## NaVH3BP2O10 (C2/c)
r²SCAN+U results
hole mass (at 7° from a): 43 m_e

## PtPuBr$_6$ (C2/m)
r²SCAN+rVV10 results
hole mass (along [10−1]): 0.67 m_e
hole mass (along [101]): 30 m_e